First-principles data

OH-terminated amorphous HfO$_{2}$ (6.7 OH nm⁻²), surface Hf atom (bonded to 6 O, and to F of the adsorbate; 3.1 Å below the adsorbate-free surface's top heavy atom) beside intact adsorbed XeF2, at a coverage of 0.84/nm² / PBEsol ΔSCF on r²SCAN+rVV10 geometries (remark: its lab check passed, but had no case like this; one small patch, and a learned potential made the glass; at best metastable, as a reacted form is lower; less sure for a transition metal in a compound) / Hf 4f7/2 core-level shift with respect to the substrate line: 0.40 eV